Computed values

InB3NP3 in Pm (at 6 GPa) was studied in DFT (r2SCAN), where its volume equals 13 Å³/atom.